Calculated properties

- non-crystalline La2Si2O7, reaction La-O + NH3 → La-NH2 + H-O of one molecule with one La-O bond, transition state, typical 2.43 Å bond, attacked La [8 O], leaving O [1 Si, 2 La, 108° and 157° to the bond]: r2SCAN+rVV10 (remark: a learned potential made the glass; other bonds change too; a higher saddle may lie on the way) imag. freq. (rest of host fixed) 216 cm⁻¹, d(La–O) between the attacked and leaving atoms 3.68 Å, La–N distance (attacked atom to the molecule's N) 2.87 Å, separation of the migrating hydrogen from the molecule-derived nitrogen 1.42 Å, r(leaving O···transferred H) 1.12 Å
- amorphous ZrSiO4, reaction Si-O + H2 → Si-H + H-O of one molecule with one Si-O bond, at one 1.67 Å bond picked as typical, with the attacked Si bonded to 4 O, and the leaving O to 1 Si and 2 Zr at angles of 126° and 129° to the bond, at the transition state: r2SCAN+rVV10 (remark: a learned potential made the glass) imag. freq. (rest of host fixed) 410 cm⁻¹, d(Si–O) between the attacked and leaving atoms 2.60 Å, separation between the Si under attack and the incoming molecule's attacking H 1.71 Å, H(attacking)–H(transferred) distance 0.84 Å, r(leaving O···transferred H) 1.47 Å
- non-crystalline Ta3N5, reaction Ta-N + CH3OH → Ta-OCH3 + H-N of one molecule with one Ta-N bond, transition state at one 1.98 Å bond chosen for its low TS energy, attacked Ta coordinated by 5 N, leaving N by 3 Ta at 95° and 159° to that bond: r2SCAN+rVV10 (remark: a learned potential made the glass; other bonds change too; the attacked bond doesn't fully break) imag. freq. (rest of host fixed) 759 cm⁻¹, d(Ta–N) between the attacked and leaving atoms 2.04 Å, Ta–O distance (attacked atom to the molecule's O) 2.69 Å, separation of the migrating hydrogen from the molecule-derived oxygen 1.25 Å, r(leaving N···transferred H) 1.24 Å
- Si30C10O55H30 supercell representing OSG (SiCOH) with 1 terminal methyl per 3 Si, reaction Si-O + H2S → Si-SH + H-O of one molecule with one Si-O bond, at the saddle point for breaking one 1.62 Å bond between the attacked Si (bonded to 4 O) and the leaving O (bonded to 2 Si, bond angle 122°), selected for its low transition state: r2SCAN+rVV10 (remark: the glass is a bond-switching model) imag. freq. (rest of host fixed) 848 cm⁻¹, d(Si–O) between the attacked and leaving atoms 1.81 Å, Si–S distance (attacked atom to the molecule's S) 2.42 Å, separation of the migrating hydrogen from the molecule-derived sulfur 1.55 Å, r(leaving O···transferred H) 1.29 Å
- non-crystalline As2Se3, reaction As-As + HF → As-F + H-As of one molecule with one As-As bond, at one 2.57 Å bond picked for a low product, with the attacked As bonded to 2 Se and 1 As, and the leaving As to 2 Se and 1 As at angles of 97° and 98° to the bond, at the transition state: r2SCAN+rVV10 (remark: a learned potential made the glass; other bonds change too; a higher saddle may lie on the way) imag. freq. (rest of host fixed) 516 cm⁻¹, separation between the attacked As and the departing As 2.52 Å, As–F distance (attacked atom to the molecule's F) 3.73 Å, separation of the migrating hydrogen from the molecule-derived fluorine 1.47 Å, r(leaving As···transferred H) 1.58 Å
- non-crystalline Y2O3, reaction Y-O + NH3 → Y-NH2 + H-O of one molecule with one Y-O bond, saddle point, typical Y–O bond of 2.21 Å (attacked Y: 6 O, leaving O: 4 Y at 94°, 106°, 132° to the bond): r2SCAN+rVV10 (remark: a learned potential made the glass; other bonds change too; the highest of 2 saddles; the attacked bond doesn't fully break) imag. freq. (rest of host fixed) 537 cm⁻¹, d(Y–O) between the attacked and leaving atoms 2.52 Å, Y–N distance (attacked atom to the molecule's N) 2.63 Å, separation of the migrating hydrogen from the molecule-derived nitrogen 1.95 Å, r(leaving O···transferred H) 0.98 Å